Q: What does optB88-vdW give for a neutral N_i center in Mg2TiSn intermetallic (space group P4/mmm) (32-atom cell)?
A: The DOS near EF (about ±0.4 eV) is 0.722 states/eV per atom.

Task: estimate the DFT (PBEsol) result for cobalt gold copper nitride (Co2AuCuN) (space group P4/mmm).
Answer: DOS near EF (about ±0.4 eV) 0.840 states/eV per atom, electron spin polarization in an energy window around EF -47.64 % and largest local magnetic moment (spin contribution) 1.058 Bohr magnetons

Task: estimate the DFT (PBEsol) result for Yb2CdS4 (space group I41/amd).
Answer: DOS near EF (about ±0.4 eV) 3.407 states/eV per atom

Task: estimate the TM result for a Ca_Mg center in Mg3RhPd2Ga3 intermetallic (space group P-62m) (1 in 9).
Answer: DOS near EF (about ±0.4 eV) 0.366 states/eV per atom

Task: estimate the hybrid DFT (HSE06) result for a neutral Au_Mg center (site 2 of 5) in Mg12AuIn3 intermetallic (space group P4/mmm) (32-atom cell) (remark: doubtful).
Answer: DOS near EF (about ±0.4 eV) 0.375 states/eV per atom

Task: estimate the r2SCAN+SOC result for barium scandium tin oxide (Ba2ScSnO6) (space group Fm-3m).
Answer: DOS near EF (about ±0.4 eV) 0.715 states/eV per atom

Q: What does DFT (r2SCAN) give for a neutral V_S center in copper tin sulfide (CuSn2S4) (space group Fd-3m) (28-atom cell)?
A: The DOS near EF (about ±0.4 eV) is 0.188 states/eV per atom.

Q: What does optB88-vdW give for P substituting for Ti in CaTi2O4 (space group Cmcm) (25% P)?
A: The DOS near EF (about ±0.4 eV) is 0.268 states/eV per atom.

Task: estimate the hybrid DFT (HSE06) result for HfCo5 (space group F-43m).
Answer: DOS near EF (about ±0.4 eV) 0.617 states/eV per atom

Task: estimate the r2SCAN+SOC result for lithium iridium lead oxide (LiIrPb2O6) (space group R3).
Answer: DOS near EF (about ±0.4 eV) 0.338 states/eV per atom

Task: estimate the mBEEF result for V4NiPd2 intermetallic (space group Cmmm).
Answer: DOS near EF (about ±0.4 eV) 1.067 states/eV per atom

Task: estimate the HISS result for Pt8PdCu2 (space group C2/m).
Answer: DOS near EF (about ±0.4 eV) 0.651 states/eV per atom